Calculated properties

1. CaTeO₄ (calcium tellurate) (space group #13), Sc replacing Ca, 1-in-8 replacement: PBEsol substitutional energy -0.75 eV
2. Fe₂Pd₆Ag, (001)-cut slab, ~8 Å thick, indexed on the ordered crystal's axes, outermost Fe replaced by Ni: PBEsol avg. NN distance r_NN 2.512 Å, geometric thickness (center to center of the outermost atoms) 6.237 Å, distance from a substituent to the closest unsubstituted atom of the slab 2.419 Å
3. HgPF₆Br (space group #1): rVV10 bulk modulus B 25 GPa
4. ordered PtS₀.₅Se₀.₅Te (space group #164), Br replacing S, 1-in-6 replacement: rev-vdW-DF2 DOS within ~0.4 eV of E_F 0.436 states/eV per atom
5. ScBiSb₂Se₆ (space group #8): MACE-MPA-0+D3(BJ) (machine-learned potential) bulk modulus B 35 GPa
6. La₅Pb₃C (space group #193), N replacing C, 1-in-4 replacement: BEEF-vdW DOS within ~0.4 eV of E_F 0.870 states/eV per atom
7. (100) Co₃Pt₄Ni₂ surface (space group #12), 7.8 Å slab: HISS vacuum work function 4.41 eV
8. filled skutterudite NdOs₄P₁₂, Ru replacing Os, 1-in-8 replacement: PBEsol DOS within ~0.4 eV of E_F 0.667 states/eV per atom, spin polarization P close to the Fermi level 39.25 %, net spin magnetization integrated over the cell 6.306 μ_B, highest spin magnetic moment among all atomic sites 3.156 μ_B
9. Ca₂HFCl₂ (space group #115): SevenNet-0+D3(BJ) (machine-learned potential) polycrystalline shear modulus in the Voigt-Reuss-Hill approximation 28.99 GPa, polycrystalline Young's modulus (Hill) 74.51 GPa, elastic stiffness coefficient c11 93.70 GPa, elastic stiffness coefficient c12 33.97 GPa, elastic stiffness coefficient c13 46.32 GPa, elastic stiffness coefficient c33 79.54 GPa
10. In3AlAs4 (space group Cm), Ti substituting for Al (site 2 of 2), 1 in 6: HSE06 calculated largest spacing between adjacent energy levels near the Fermi level 0.834 eV, calculated gap between the highest occupied and lowest unoccupied levels 0.834 eV, net spin magnetization integrated over the cell 1 μ_B, highest spin magnetic moment among all atomic sites 0.912 μ_B
11. La₂Pd₃ZnSn₄ (space group #21), Sb replacing Sn (site 1 of 3), 1-in-12 replacement: rev-vdW-DF2 (remark: doubtful: it includes the strain energy of another functional's geometry) substitutional energy 0.06 eV
12. ScZrGa₄ (space group #44): HSE06 (remark: doubtful: it includes the strain energy of another functional's geometry) formation energy per atom -0.64 eV per atom